When SnGeSeS (Pmc21) (temperature: 900, bands: hse06, carriers: electrons, doping: 19) is calculated with strained cells' levels (r²SCAN, without spin-orbit coupling), the deformation potential Ξ of the conduction band is 1.8 eV. When NaAg3Ni2O6 (R-3c) (temperature: 600, bands: hse06, carriers: electrons, doping: 19) is calculated with strained cells' levels (r²SCAN, without spin-orbit coupling), the deformation potential Ξ of the conduction band is 2.9 eV. When Ra3GaN3 (Pnma) (temperature: 900, bands: hse06, carriers: electrons, doping: 19) is calculated with strained cells' levels (r²SCAN, without spin-orbit coupling), the deformation potential Ξ of the conduction band is 1.7 eV. When KGeSb (R-3m) is calculated with strained cells' levels (r²SCAN, without spin-orbit coupling), the deformation potential Ξ of the conduction band is 2.3 eV. We ran strained cells' levels (r²SCAN, without spin-orbit coupling) on MgZnTe3 (Pnma) (temperature: 600, bands: hse06, carriers: electrons, doping: 19) and found that its deformation potential Ξ of the conduction band is 1.1 eV. When HgTe5 (P3221) (temperature: 300, bands: hse06, carriers: electrons, doping: 19) is calculated with strained cells' levels (r²SCAN, without spin-orbit coupling), the deformation potential Ξ of the conduction band is 1.1 eV. When RbSn3Sb3 (Cmc21) is calculated with strained cells' levels (r²SCAN, without spin-orbit coupling), the deformation potential Ξ of the conduction band is 1.8 eV. When keutschite (AgCu2AsS4) is calculated with strained cells' levels (r²SCAN, without spin-orbit coupling), the deformation potential Ξ of the conduction band is 6.1 eV.